DFT results

crystal	symmetry	case	method	remark	result
NiCuAl2	P4/mmm	-	PBEsol	-	DOS within ~0.2 eV of E$_F$ 0.241 states/eV per atom; Fermi velocity averaged over the Fermi surface 9.027 10⁵ m/s; shear modulus (VRH average) 67.34 GPa; VRH Young's modulus 176.3 GPa; elastic constant C$_{11}$ 280.6 GPa; elastic constant C$_{12}$ 46.55 GPa
AuV	#11	-	r2SCAN	-	DOS within ~0.2 eV of E$_F$ 0.880 states/eV per atom; Fermi velocity averaged over the Fermi surface 3.380 10⁵ m/s
Ga$_2$Sb	#194	-	PBEsol	doubtful	DOS within ~0.2 eV of E$_F$ 0.400 states/eV per atom
Pd$_2$YAg	#123	-	HSE06	-	DOS within ~0.2 eV of E$_F$ 0.271 states/eV per atom; Fermi velocity averaged over the Fermi surface 6.070 10⁵ m/s; shear modulus (VRH average) 37.12 GPa; VRH Young's modulus 99.43 GPa; elastic constant C$_{11}$ 130.2 GPa; elastic constant C$_{12}$ 106.2 GPa
MoP$_2$	#36	uniaxial strain ∥ [100]: -0.5%	LDA	-	DOS within ~0.2 eV of E$_F$ 0.173 states/eV per atom
Ir$_3$Cr	#221	-	HSEsol	-	DOS within ~0.2 eV of E$_F$ 0.513 states/eV per atom; spin polarization near E$_F$ 41.66 %; maximum site-projected spin moment 2.866 Bohr magnetons
hexagonal Sb$_2$Te	-	(10$\bar{1}$0)-plane biaxial strain: +1.5%	r2SCAN+D4	-	DOS within ~0.2 eV of E$_F$ 0.067 states/eV per atom
NiCu$_3$	#225	in the unit cell of Cu$_3$Al	OFR2	-	DOS within ~0.2 eV of E$_F$ 0.449 states/eV per atom; Fermi velocity averaged over the Fermi surface 5.492 10⁵ m/s; maximum site-projected spin moment 0.000 Bohr magnetons
Al$_3$GaSc$_3$Ge$_2$	#189	-	HSE06	-	DOS within ~0.2 eV of E$_F$ 0.339 states/eV per atom
HfB	#63	-	r2SCAN	-	DOS within ~0.2 eV of E$_F$ 0.423 states/eV per atom; Fermi velocity averaged over the Fermi surface 5.100 10⁵ m/s; shear modulus (VRH average) 177.6 GPa; VRH Young's modulus 414.2 GPa; ν$_H$ 0.166; aggregate compressional wave velocity V$_P$ 6.026 km/s
ordered W$_{0.75}$Mo$_{0.25}$N	#187	-	HSE06	-	DOS within ~0.2 eV of E$_F$ 0.384 states/eV per atom
Ru$_2$VTa	#123	in the unit cell of ZrVRu$_2$	PBEsol	-	DOS within ~0.2 eV of E$_F$ 1.431 states/eV per atom; Fermi velocity averaged over the Fermi surface 2.566 10⁵ m/s; spin polarization near E$_F$ 64.32 %; maximum site-projected spin moment 1.119 Bohr magnetons